Calculated properties

crystal; space group; method; result
In3UI2Cl6; C2/m; r2SCAN+U; "In–Cl nearest-neighbor distance 2.69 Å; U–Cl nearest-neighbor distance 2.71 Å; In–I nearest-neighbor distance 2.79 Å"
Ca₂Cu₃AuSn₄; P-4m2; r2SCAN; "Cu–Sn nearest-neighbor distance 2.51 Å; Au–Sn nearest-neighbor distance 2.69 Å; Ca–Sn nearest-neighbor distance 3.35 Å"
Sr2ZnAl3; Pmm2; r2SCAN; "Zn–Al nearest-neighbor distance 2.65 Å; minimum Al–Al interatomic distance 2.69 Å; Sr–Al nearest-neighbor distance 3.37 Å; Sr–Zn nearest-neighbor distance 3.38 Å"
RbCaLaCl₆; P-31c; r2SCAN+rVV10; "Ca–Cl nearest-neighbor distance 2.73 Å; La–Cl nearest-neighbor distance 2.79 Å; Rb–Cl nearest-neighbor distance 3.25 Å"
RuZn₂; I4₁/amd; r2SCAN; "minimum Zn–Zn interatomic distance 2.56 Å; Ru–Zn nearest-neighbor distance 2.59 Å"
VCrPd6; P4/mmm; r2SCAN; "minimum Pd–Pd interatomic distance 2.72 Å; V–Pd nearest-neighbor distance 2.72 Å; Cr–Pd nearest-neighbor distance 2.75 Å"
Fr₂Tl₃Cl₅; C2/m; r2SCAN+rVV10; "Tl–Cl nearest-neighbor distance 3.08 Å; Fr–Cl nearest-neighbor distance 3.53 Å"
C₂₄H₂₄O₁₈Yb₂; P-1; r2SCAN+rVV10; "H–O nearest-neighbor distance 0.97 Å; H–C nearest-neighbor distance 1.08 Å; C–O nearest-neighbor distance 1.26 Å; minimum C–C interatomic distance 1.38 Å; Yb–O nearest-neighbor distance 2.23 Å"
Na₃AgIn₂; Fd-3m; r2SCAN; "Ag–In nearest-neighbor distance 2.95 Å; Na–In nearest-neighbor distance 3.28 Å"
NaTlInCl₆; P-31c; r2SCAN+rVV10; "In–Cl nearest-neighbor distance 2.53 Å; Na–Cl nearest-neighbor distance 2.81 Å; Tl–Cl nearest-neighbor distance 2.82 Å"
PbLu₂Te₄; P2/m; r2SCAN+rVV10; "Lu–Te nearest-neighbor distance 2.97 Å; Pb–Te nearest-neighbor distance 3.18 Å"
C₁₂H₆N₂O₂S₂; P2₁/c; r2SCAN+rVV10; "H–N nearest-neighbor distance 1.03 Å; C–H nearest-neighbor distance 1.08 Å; C–O nearest-neighbor distance 1.23 Å; minimum C–C interatomic distance 1.37 Å; C–N nearest-neighbor distance 1.37 Å; C–S nearest-neighbor distance 1.71 Å"
K3Cm(AsO4)2; P21/m; r2SCAN; "As–O nearest-neighbor distance 1.67 Å; Cm–O nearest-neighbor distance 2.32 Å; K–O nearest-neighbor distance 2.58 Å"
C₁₂H₁₁NO₂S₂; P-1; r2SCAN+rVV10; "C–H nearest-neighbor distance 1.08 Å; C–N nearest-neighbor distance 1.34 Å; C–O nearest-neighbor distance 1.36 Å; minimum C–C interatomic distance 1.37 Å; N–S nearest-neighbor distance 1.65 Å; C–S nearest-neighbor distance 1.72 Å"
Ba₅In₄Te₄Se₇; Imm2; r2SCAN+rVV10; "In–Se nearest-neighbor distance 2.54 Å; In–Te nearest-neighbor distance 2.81 Å; Ba–Se nearest-neighbor distance 3.21 Å"
Ca2VN3; Cmc21; r2SCAN; "V–N nearest-neighbor distance 1.79 Å; Ca–N nearest-neighbor distance 2.33 Å"
La₄Bi₂PS; Imma; r2SCAN+rVV10; "La–P nearest-neighbor distance 3.02 Å; La–S nearest-neighbor distance 3.06 Å; La–Bi nearest-neighbor distance 3.24 Å"
La₆CoIrIn₂; I4/mmm; r2SCAN; "La–Co nearest-neighbor distance 2.54 Å; La–Ir nearest-neighbor distance 2.77 Å; La–In nearest-neighbor distance 3.78 Å"
CrNi3Rh12; P4/mmm; r2SCAN; "Ni–Rh nearest-neighbor distance 2.64 Å; minimum Rh–Rh interatomic distance 2.65 Å; Cr–Rh nearest-neighbor distance 2.66 Å"
LaCeGe₄; I-4m2; r2SCAN; "minimum Ge–Ge interatomic distance 2.51 Å; Ce–Ge nearest-neighbor distance 3.27 Å; La–Ge nearest-neighbor distance 3.29 Å"
Y₃PdGe₃; C2/m; r2SCAN; "Pd–Ge nearest-neighbor distance 2.52 Å; minimum Ge–Ge interatomic distance 2.57 Å; Y–Ge nearest-neighbor distance 2.94 Å"
Mo3Rh6Pt; P21/m; r2SCAN; "Mo–Rh nearest-neighbor distance 2.66 Å; minimum Rh–Rh interatomic distance 2.68 Å; Rh–Pt nearest-neighbor distance 2.71 Å"
Cu₃Bi; P-3m1; r2SCAN+rVV10; "minimum Cu–Cu interatomic distance 2.41 Å; Cu–Bi nearest-neighbor distance 2.71 Å"
Ca3Zn2As4; C2/m; r2SCAN; "minimum As–As interatomic distance 2.48 Å; Zn–As nearest-neighbor distance 2.54 Å; Ca–As nearest-neighbor distance 2.95 Å"
RbCu2ZrCl8; P-1; r2SCAN+U+rVV10; "Cu–Cl nearest-neighbor distance 2.22 Å; Zr–Cl nearest-neighbor distance 2.42 Å; Rb–Cl nearest-neighbor distance 3.25 Å"
Na₃Nd₂YTe₆; C2/m; r2SCAN+rVV10; "Y–Te nearest-neighbor distance 3.10 Å; Nd–Te nearest-neighbor distance 3.16 Å; Na–Te nearest-neighbor distance 3.20 Å"
Hf₂SnP; R3m; r2SCAN; "Hf–P nearest-neighbor distance 2.53 Å; Hf–Sn nearest-neighbor distance 3.01 Å"
KSrInCl₆; P-31c; r2SCAN+rVV10; "In–Cl nearest-neighbor distance 2.53 Å; Sr–Cl nearest-neighbor distance 2.89 Å; K–Cl nearest-neighbor distance 3.09 Å"
Na3LaU2Se6; C2/m; r2SCAN+rVV10; "U–Se nearest-neighbor distance 2.95 Å; La–Se nearest-neighbor distance 3.00 Å; Na–Se nearest-neighbor distance 3.00 Å"
Y2Pt5Ga4; Fmmm; r2SCAN; "Pt–Ga nearest-neighbor distance 2.47 Å; Y–Ga nearest-neighbor distance 3.15 Å"
C₁₂H₁₃Cl₃N₄O; P-1; r2SCAN+rVV10; "C–H nearest-neighbor distance 1.08 Å; C–O nearest-neighbor distance 1.22 Å; minimum N–N interatomic distance 1.29 Å; C–N nearest-neighbor distance 1.34 Å; C–Cl nearest-neighbor distance 1.77 Å"
SrAgSn₃; I4mm; r2SCAN; "Ag–Sn nearest-neighbor distance 2.69 Å; Sr–Sn nearest-neighbor distance 3.70 Å"